hybrid DFT (HSE06) predicts that a SrMgZn$_{2}$F$_{8}$(010) slab (Cmmm) (7.0 Å thick film) has an ionization energy of 9.54 eV.